Calculated properties

4H-SiC, Ti_Si–P_Si pair, 4H polytype, charge 0, spin 1/2, on the quasi-cubic site of Si and the quasi-cubic site of Si, about C1 symmetry, nucleus: Ti with 4 C at 2.02 to 2.11 Å, part of the defect and with the most spin; DD-PBE0 on HSE06 geometries (remark: transition-metal guests' couplings missed their lab check; much of the isotropic part may be the PAW potential's error; the orbital term is left out, and may be large); isotropic HFCC of titanium-47 24.4 MHz
rutile TiO2 in P42/mnm, Mg on Ti's site next to a vacancy of O, charge +1, spin 1/2, about C1 symmetry, nucleus: Ti with 6 O at 1.87 to 2.10 Å, 4.54 Å from the atom with the most spin, mean of 2 alike; DD-PBE0 on HSE06 geometries (remark: this charge is never the stable one); isotropic HFCC of titanium-47 -0.15 MHz; axial component of the ⁴⁷Ti hyperfine tensor, (A∥ − a_iso)/2 -0.27 MHz; e²qQ/h of ⁴⁷Ti -19.2 MHz; N↑ − N↓ in the atom's Voronoi cell 0.000 electrons
monoclinic HfO2, N_i–Ti_Hf pair, charge 0, spin 1/2, about C1 symmetry, nucleus: Ti with 7 O at 1.94 to 2.54 Å and 1 N at 2.04 Å, part of the defect, 2.04 Å from the atom with the most spin; HSE06 (remark: transition-metal guests' couplings missed their lab check; this charge is never the stable one; much of the isotropic part may be the PAW potential's error; the orbital term is left out, and may be large); isotropic HFCC of titanium-47 1.92 MHz
wurtzite AlN in P63mc, Ti on Al's site next to Y on Al's site, charge 0, spin 1/2, about Cs symmetry, nucleus: Ti with 4 N at 1.96 to 2.05 Å, part of the defect and with the most spin; HSE06 (remark: transition-metal guests' couplings missed their lab check; much of the isotropic part may be the PAW potential's error; the orbital term is left out, and may be large); isotropic HFCC of titanium-47 35.1 MHz
bixbyite In2O3 in Ia-3, Ti_In–N_O pair, charge +3, spin 1/2, on the In site with 6 O at a mean 2.19 Å, about C1 symmetry, nucleus: Ti with 5 O at 1.94 to 2.00 Å and 1 N at 1.97 Å, part of the defect, 1.97 Å from the atom with the most spin; PBEsol on HSE06 geometries (remark: transition-metal guests' couplings missed their lab check); isotropic HFCC of titanium-47 3.24 MHz; axial component of the ⁴⁷Ti hyperfine tensor, (A∥ − a_iso)/2 0.37 MHz
rock-salt MgO, v_O–Ti_Mg pair, charge 0, spin 1, about C4v symmetry, nucleus: Ti with 5 O at 2.14 to 2.27 Å, part of the defect and with the most spin; DD-PBE0 on HSE06 geometries (remark: transition-metal guests' couplings missed their lab check; much of the isotropic part may be the PAW potential's error; the orbital term is left out, and may be large); isotropic HFCC of titanium-47 26.3 MHz
antiferrodistortive SrTiO3, H_i–Al_Ti pair, charge +1, spin 1/2, about C1 symmetry, nucleus: Ti with 6 O at 1.84 to 2.17 Å, 2.17 Å from the atom with the most spin; PBEsol on HSE06 geometries (remark: some of the distortion may be the host's own); isotropic HFCC of titanium-47 0.76 MHz; axial component of the ⁴⁷Ti hyperfine tensor, (A∥ − a_iso)/2 -0.23 MHz; e²qQ/h of ⁴⁷Ti 14.3 MHz; N↑ − N↓ in the atom's Voronoi cell -0.008 electrons
HfZrO4 in Pc, Ti on Hf's site next to interstitial H, polar orthorhombic phase, Hf and Zr in alternate (001) planes, charge -3, spin 1, about C1 symmetry, nucleus: Ti with 7 O at 2.18 to 2.42 Å, part of the defect and with the most spin; DD-PBE0 on HSE06 geometries (remark: transition-metal guests' couplings missed their lab check; much of the isotropic part may be the PAW potential's error; the orbital term is left out, and may be large); isotropic HFCC of titanium-47 39.6 MHz
hafnon (HfSiO4), Ti_Hf–La_Hf pair, charge +1, spin 1, about C1 symmetry, nucleus: Ti with 7 O at 1.91 to 2.10 Å, part of the defect, 3.03 Å from the atom with the most spin; HSE06 (remark: transition-metal guests' couplings missed their lab check); isotropic HFCC of titanium-47 0.15 MHz; axial component of the ⁴⁷Ti hyperfine tensor, (A∥ − a_iso)/2 0.02 MHz